First-principles data

Ge, (001) slab, 4.3-Å-thick slab passivated with hydrogen by PBE → E_surf with the bulk solid and H₂ molecules as reference states 0.595 J m⁻²
3C-SiC [F-43m], (110) surface, 13.9 Å film, hydrogen-capped by r2SCAN (remark: doubtful: it includes the strain energy of another functional's geometry) → E_surf with the bulk solid and H₂ molecules as reference states -0.031 J m⁻²
zinc blende GeSi, (110) slab, 9.9-Å-thick slab passivated with hydrogen by PBE → E_surf with the bulk solid and H₂ molecules as reference states 0.215 J m⁻²